DFT results

According to rev-vdW-DF2, trigonal HfZrVS6 (space group P3m1) (+2.25% shear strain between [11-20] and [1-100]) has a mean nearest-neighbor separation of 2.486 Å and a longest S–neighbour distance in the first coordination sphere of 2.549 Å.
According to r2SCAN, tetragonal ordered Hf0.5Zr0.5PtPd2 (space group P4/mmm) (+1.6% biaxial strain in the (110) plane, other dimensions held) has a mean nearest-neighbor separation of 2.829 Å, a minimum distance from Pt to its nearest neighbors of 2.835 Å and a longest Pt–neighbour distance in the first coordination sphere of 2.879 Å.
At the r2SCAN level, Ti6AlInN2 (space group P4/mmm) (on the lattice of Ti6TlInN2) shows a mean nearest-neighbor separation of 2.252 Å and an average Al-site bond length (12 nearest neighbors) of 2.901 Å.
At the PBEsol level, tetragonal Ir8Li3ZnGe4 (space group I4/mmm) (on the lattice of Co8Li3ZnGe4) shows a mean nearest-neighbor separation of 2.413 Å and an average Ir-site bond length (14 nearest neighbors) of 2.595 Å.
According to PBEsol, wolframite-type magnesium tungstate (+1.5% uniaxial strain along [100], other dimensions held) has a mean nearest-neighbor separation of 1.887 Å, a minimum distance from W to its nearest neighbors of 1.807 Å and a longest W–neighbour distance in the first coordination sphere of 2.128 Å.
At the HSE06 level, orthorhombic Sc2LiAgS4 (space group Ima2) (on the lattice of Sc2LiAgSe4) shows a mean nearest-neighbor separation of 2.587 Å and an average S-site bond length (5 nearest neighbors) of 2.675 Å.
At the HSE06 level, rhombohedral KRhSe2 (space group R-3m) (+2% uniaxial strain along [0001], other dimensions held) shows a mean nearest-neighbor separation of 2.715 Å, a minimum distance from Se to its nearest neighbors of 2.523 Å and a longest Se–neighbour distance in the first coordination sphere of 2.523 Å.
At the HSE06+D3 level, orthorhombic C5H7Br2N5 (space group Pnma) (on the lattice of C5H7Cl2N5) shows a mean nearest-neighbor separation of 1.220 Å and an average first-shell bond length around the Br site of 2.156 Å.
At the r2SCAN level, orthorhombic RbHg2GaTe4 (space group I222) (on the lattice of RbHg2InTe4) shows a mean nearest-neighbor separation of 2.823 Å and an average Ga-site bond length (4 nearest neighbors) of 2.657 Å.
At the r2SCAN level, trigonal TiCo2NiSi5 (space group P3m1) (+1.6% uniaxial strain along [11-20], other dimensions held) shows a mean nearest-neighbor separation of 2.316 Å, a minimum distance from Ni to its nearest neighbors of 2.329 Å and a longest Ni–neighbour distance in the first coordination sphere of 2.501 Å.
According to r2SCAN, Au2InPd7Sn2 (space group Cm) (on the lattice of Au2AgPd7Sn2) has a mean nearest-neighbor separation of 2.735 Å and an average In-site bond length (12 nearest neighbors) of 2.888 Å.
At the r2SCAN level, alpha-Bi2O3 (space group P21/c) (+4.5% biaxial strain in the (001) plane, other dimensions held) shows a mean nearest-neighbor separation of 2.148 Å, a minimum distance from Bi to its nearest neighbors of 2.121 Å and a longest Bi–neighbour distance in the first coordination sphere of 2.931 Å.